Computed values

compound & symmetry & case & method & remark & result \\
\hline
nickel germanide (Ni$_{3}$Ge$_{4}$) & C2/m & (001) surface plane, 9.3 Å thick film & PBEsol & - & density of states within about 0.2 eV of the Fermi level 0.531 states/eV per atom \\
intermetallic Au$_{2}$CuSn$_{3}$(100) surface & C2/m & 6.5 Å thick film & HSE06 & - & density of states within about 0.2 eV of the Fermi level 0.371 states/eV per atom \\
WNi3Zn2 & P4/mmm & (110) surface, 7.5 Å film & HSE06 & - & density of states within about 0.2 eV of the Fermi level 0.414 states/eV per atom \\
intermetallic Nb$_{2}$CrMn(110) surface & Fm$\bar{3}$m & 4.3 Å thick film & LDA & - & density of states within about 0.2 eV of the Fermi level 1.356 states/eV per atom; spin polarisation near the Fermi level -12.20 %; largest spin moment on one atom 1.568 μB \\
Ti8In & I4/mmm & (001) surface, 3.9 Å film & r2SCAN+rVV10 & - & density of states within about 0.2 eV of the Fermi level 0.998 states/eV per atom \\
lanthanum silver antimonide (LaAgSb$_{2}$) & P4/nmm & - & r2SCAN+D3(BJ) & doubtful & density of states within about 0.2 eV of the Fermi level 0.201 states/eV per atom \\
LaRhNiP2 & P4/nmm & (100) surface, 6.1 Å film & r²SCAN & - & density of states within about 0.2 eV of the Fermi level 0.486 states/eV per atom \\
Mg4Zr5 & I4/mmm & (100) surface, 18.8 Å film & HSE12s & - & density of states within about 0.2 eV of the Fermi level 0.905 states/eV per atom \\
La2NBi & P4/nmm & - & BEEF-vdW & - & density of states within about 0.2 eV of the Fermi level 0.107 states/eV per atom \\
vanadium tungsten silicide (V$_{2}$WSi$_{6}$) & C222 & (001) surface plane, 19.1 Å thick film & r²SCAN & - & density of states within about 0.2 eV of the Fermi level 0.609 states/eV per atom \\
intermetallic Y$_{4}$Ag(101) surface & I4/mmm & 3.5 Å thick film & r²SCAN & - & density of states within about 0.2 eV of the Fermi level 1.926 states/eV per atom \\
scandium nickel silicide (Sc$_{2}$Ni$_{2}$Si) & Immm & (100) surface plane, 3.9 Å thick film & PBEsol & - & density of states within about 0.2 eV of the Fermi level 0.919 states/eV per atom \\
intermetallic SrScPd$_{2}$Al & I$\bar{4}$m2 & - & LDA & - & density of states within about 0.2 eV of the Fermi level 0.692 states/eV per atom \\
Nb4NiInC2 & P-6m2 & (11-20) surface, 6.2 Å film & HISS & - & density of states within about 0.2 eV of the Fermi level 0.418 states/eV per atom \\
intermetallic Ru$_{2}$NiCu(110) surface & P4/mmm & 7.2 Å thick film & r2SCAN+rVV10 & - & density of states within about 0.2 eV of the Fermi level 1.639 states/eV per atom \\
intermetallic LaAu$_{2}$(110) surface & Imma & 5.9 Å thick film & HSE06 & - & density of states within about 0.2 eV of the Fermi level 0.600 states/eV per atom \\
intermetallic Hf$_{2}$MoPd(110) surface & P4/mmm & 7.0 Å thick film & PBEsol & - & density of states within about 0.2 eV of the Fermi level 1.175 states/eV per atom \\
BaZn2Bi2 & I4/mmm & (100) surface, 5.0 Å film & BLYP & - & density of states within about 0.2 eV of the Fermi level 0.731 states/eV per atom \\
intermetallic Ti$_{3}$V & - & (110)-cut slab, thickness ~11 Å, Ta replacing the outermost Ti atoms & LDA & - & density of states within about 0.2 eV of the Fermi level 1.678 states/eV per atom \\
TaW5 & C2/m & (100) surface, 9.5 Å film & r²SCAN & - & density of states within about 0.2 eV of the Fermi level 0.743 states/eV per atom \\
Ti3Pd3Ge2Si & - & (10-10) film, about 11 Å thick (on the ordered crystal's own axes), with Pt for the outermost Ge & PBEsol & - & density of states within about 0.2 eV of the Fermi level 1.119 states/eV per atom; spin polarisation near the Fermi level 5.01 %; largest spin moment on one atom 0.184 μB \\
intermetallic SnAu(110) surface & Pm$\bar{3}$m & 14.8 Å thick film & r²SCAN & - & density of states within about 0.2 eV of the Fermi level 0.424 states/eV per atom \\
V5W2Cr & I4/mmm & (100) surface, 10.6 Å film & PBEsol & - & density of states within about 0.2 eV of the Fermi level 1.093 states/eV per atom \\
intermetallic Pd$_{4}$CuSn & C2/m & - & PBEsol & - & density of states within about 0.2 eV of the Fermi level 0.426 states/eV per atom \\
Ti2NiAu & P4mm & (110) surface, 4.5 Å film & r²SCAN & - & density of states within about 0.2 eV of the Fermi level 0.804 states/eV per atom \\
Co3Ga & - & (100) film, about 7 Å thick, with In for the outermost Ga & r²SCAN & - & density of states within about 0.2 eV of the Fermi level 0.647 states/eV per atom; spin polarisation near the Fermi level -45.92 %; largest spin moment on one atom 1.933 μB \\
hR24-WB$_{3}$(10$\bar{1}$0) surface & - & 7.5 Å thick film & r2SCAN+SOC & - & density of states within about 0.2 eV of the Fermi level 0.296 states/eV per atom \\
zirconium chloride (ZrCl) & P$\bar{3}$m1 & ultrathin sheet, 3-layer & r2SCAN+SOC & - & density of states within about 0.2 eV of the Fermi level 0.541 states/eV per atom \\
Ca2Pt2In & C2/c & (100) surface, 14.5 Å film & r2SCAN+SOC & - & density of states within about 0.2 eV of the Fermi level 0.465 states/eV per atom \\
copper indium antimonide (CuIn$_{2}$Sb$_{2}$) & P2$_{1}$/c & (001) surface plane, 11.2 Å thick film & rev-vdW-DF2 & - & density of states within about 0.2 eV of the Fermi level 0.379 states/eV per atom \\
molybdenum chromium carbide (Mo$_{3}$CrC$_{4}$) & Imm2 & (100) surface plane, 7.1 Å thick film & BLYP & - & density of states within about 0.2 eV of the Fermi level 0.526 states/eV per atom \\
Au2In3 & - & (0001) film, about 13 Å thick, with Cu for the outermost In & PBEsol & - & density of states within about 0.2 eV of the Fermi level 0.333 states/eV per atom \\